Task: estimate the r2SCAN result for a neutral tin vacancy defect in BaPt₂SnBi [P2₁/m, No. 11] (Sn-rich).
Answer: E_form 2.11 eV

Q: What does PBEsol give for the (332) surface of Nb4CoSi [P4/mcc] (no spin)?
A: The surface energy γ is 2.74 J/m².

Task: estimate the r²SCAN, against HSE06's band edges result for Sr on La's site in La2MgO4 [Cmce].
Answer: acceptor level above the VBM 0.75 eV and depth of the deepest CTL from the closest band edge 0.75 eV

Task: estimate the r²SCAN+D4 result for Bi₂GeTe₄ [R3̄m, No. 166].
Answer: energy of exfoliation 15.4 meV/Å^2

Task: estimate the r2SCAN result for PrRhIn₂ [Cmcm, No. 63].
Answer: E_f -0.72 eV per atom

Task: estimate the r2SCAN result for the (110) surface of Cu2ZrSn [Fm-3m] (slab: large).
Answer: meta-GGA (r2SCAN) adsorption energy for *H -0.782 eV

Q: What does r²SCAN+U+rVV10 give for a (100)-oriented B-phase vanadium(IV) oxide surface?
A: The surface energy γ is 0.89 J/m².

Q: What does r²SCAN+U give for LiVSi₂O₆ clinopyroxene [C2/c, No. 15]?
A: The shear modulus μ is 73 GPa and the E is 185 GPa.

Q: What does r2SCAN give for Pd₃Ge₂ [Cmcm, No. 63]?
A: The volume per atom is 15.8 Å3/atom.

Q: What does r²SCAN+rVV10 give for Ru₂Pt [P6₃/mmc, No. 194]?
A: The mass density is 15.69 g cm⁻³, the E_hull (compound itself excluded from the hull) is 49 meV/atom, the cohesive energy is 6.48 eV per atom and the D(E_F) is 1.13 per eV per atom.

Q: What does HSE06 give for Li₂ZrTeO₆ [R3, No. 146]?
A: The E_f is -2.17 eV per atom.

Task: estimate the r2SCAN result for a neutral oxygen vacancy defect in ZrGe₂O₆ [P3̄1m, No. 162] (O-rich).
Answer: E_form 5.17 eV

Task: estimate the r2SCAN result for a (011̄)-oriented BiZrO₄ surface [P1̄, No. 2].
Answer: ionization potential (IP) 6.08 eV

Task: estimate the r2SCAN result for a (213̄4)-oriented ordered In₁.₅Al₀.₅O₃ surface [R3̄, No. 148].
Answer: surface energy γ 1.37 J/m²

Q: What does r2SCAN give for V₃AsTe₃ [P6₃/m, No. 176]?
A: The calculated band gap E_g is 0.32 eV.

Task: estimate the r2SCAN result for a (100)-oriented Ga₅Ge surface [Cmmm, No. 65].
Answer: work function 4.21 eV

Task: estimate the r2SCAN result for a (201)-oriented GaCrO₃ surface [C2/c, No. 15].
Answer: surface energy γ 1.37 J/m²

Task: estimate the r²SCAN+rVV10 result for ScTe₂ [P3̄m1, No. 164].
Answer: elongation of the Wulff shape 1, equilibrium crystal shape (ECS) flatness 1.8, fraction of the Wulff shape covered by the predominant {hkl} family 53 %, area-weighted mean surface energy from the Wulff construction 0.31 J/m², formation energy E_f of 5 nm NPs -0.962 eV per atom and sphericity of the Wulff shape 0.88

Q: What does r2SCAN give for LaMgAg [P6̄2m, No. 189]?
A: The lowest formation energy of an A_B + B_A antisite defect pair is 0.66 eV.

Q: What does r2SCAN give for the (001) surface of Sc4AgZn3 [P4/mmm]?
A: The surface energy γ is 1.44 J/m².

Q: What does r²SCAN+rVV10 give for tetragonal perovskite barium metatitanate?
A: The vertical energy gap from the conduction band edge to the next band up is 0.38 eV, the smallest energy separation to the next band among states near the valence band maximum is 0.16 eV, the hole effective mass in the lightest direction is 1.06 mₑ, the magnitude of the exchange splitting of the valence band edge is 0.00 eV and the VB1–VB2 splitting at the VBM is 0.26 eV.

Task: estimate the r2SCAN result for a (332)-oriented Nb₄CuSi surface [P4/mcc, No. 124].
Answer: work function 4.21 eV

Task: estimate the r2SCAN result for Hf₃Ga₂Sb [Cmcm, No. 63].
Answer: volume per atom 20.0 Å3/atom

Q: What does PBEsol give for ThGa2 [I41/amd] (elements: metals)?
A: The lowest formation energy of an A_B + B_A antisite defect pair is 5.13 eV.

Task: estimate the r2SCAN result for Sc₂MgN [P6₃/mmc, No. 194].
Answer: volume per atom 17.8 Å3/atom

Task: estimate the r2SCAN result for Sc9Al3N2 [P-3m1] (remark: the magnetic order is undecided).
Answer: net magnetic moment μ 0.13 μB/atom

Task: estimate the r²SCAN+rVV10 result for KTaO3 [Pm-3m].
Answer: net magnetic moment μ 0.00 μB/atom

Task: estimate the HSE06 result for MoTe2O7 [P21/c].
Answer: E_f -1.32 eV per atom

Task: estimate the r²SCAN+U, scaled to measurement result for Ca3In2Br8 [C2/m].
Answer: Mn²⁺ emission energy (r2SCAN+U) 1.98 eV

Q: What does RPA, on RPBE's structures give for a (110)-oriented Co₂MnGe surface [Fm3̄m, No. 225] (sites: 1)?
A: The E_ads(O) from the RPA is -0.88 eV.

Q: What does r²SCAN+rVV10 give for Li₂ZrI₆ [P3̄1m, No. 162]?
A: The B_0 is 15 GPa.

Task: estimate the the study of adsorption in HSE06 (starting from r²SCAN's structures) result for the (101̄1) facet of TaN (tantalum(III) nitride) [P6̄2m, No. 189].
Answer: hydrogen adsorption energy calculated with the HSE06 hybrid functional -1.042 eV